Calculations on HfZr₃CN₃ (space group Pm3̄m, cubic) with r2SCAN yield a unscreened plasma energy of free electrons of 7.15 eV, a lowest plasmon of 2.66 eV, a width of clear window above plasmon of 0.00 eV, a plasmonic quality −ε1/ε2 at 633 nm of 3.5, a sunlight absorbed by an opaque piece of 24 % and a daylight through a 10 nm film of 75 %. With r2SCAN, we obtain for La6PtAu5 (space group Immm) a unscreened plasma energy of free electrons of 4.39 eV, a least unscreened plasma energy over polarisations of 4.10 eV, a lowest plasmon of 10.48 eV, a plasmonic quality −ε1/ε2 at 633 nm of 0.32, a sunlight absorbed by an opaque piece of 39 % and a daylight through a 10 nm film of 37 %. Calculations on Sr2MgRh4As3 (space group P-4m2) with r2SCAN yield a unscreened plasma energy of free electrons of 3.29 eV, a lowest plasmon of 14.35 eV, a sunlight absorbed by an opaque piece of 45 %, a daylight through a 10 nm film of 30 %, a width of hyperbolic range of 0.00 eV and a mean interband ε2 from 800 to 2500 nm of 32. With r2SCAN, we obtain for NdNi2Si2 (space group I4/mmm) a unscreened plasma energy of free electrons of 4.95 eV, a least unscreened plasma energy over polarisations of 4.53 eV, a lowest plasmon of 16.28 eV, a plasmonic quality −ε1/ε2 at 633 nm of 0.05, a sunlight absorbed by an opaque piece of 45 % and a daylight through a 10 nm film of 45 %. Calculations on La4RhIr2 (space group C2/m) with r2SCAN yield a unscreened plasma energy of free electrons of 3.47 eV, a least unscreened plasma energy over polarisations of 3.28 eV, a lowest plasmon of 11.02 eV, a sunlight absorbed by an opaque piece of 50 %, a daylight through a 10 nm film of 30 % and a width of hyperbolic range of 0.00 eV. With r2SCAN, we obtain for AgAu₇Ga₂ (space group I4/mmm, tetragonal) a unscreened plasma energy of free electrons of 7.51 eV, a least unscreened plasma energy over polarisations of 7.42 eV, a plasmonic quality −ε1/ε2 at 633 nm of 3.7, a sunlight absorbed by an opaque piece of 16 %, a daylight through a 10 nm film of 44 % and a width of hyperbolic range of 0.00 eV. With r2SCAN, we obtain for Pd7Cu2Zn2 (space group C2/m) a unscreened plasma energy of free electrons of 3.75 eV, a least unscreened plasma energy over polarisations of 3.47 eV, a plasmonic quality −ε1/ε2 at 633 nm of 0.23, a sunlight absorbed by an opaque piece of 37 %, a daylight through a 10 nm film of 22 % and a width of hyperbolic range of 0.00 eV. With r2SCAN, we obtain for Y₂Pt₂Ge (space group C2/c, monoclinic) a unscreened plasma energy of free electrons of 2.74 eV, a least unscreened plasma energy over polarisations of 2.12 eV, a lowest plasmon of 13.24 eV, a sunlight absorbed by an opaque piece of 45 %, a daylight through a 10 nm film of 28 % and a width of hyperbolic range of 0.00 eV.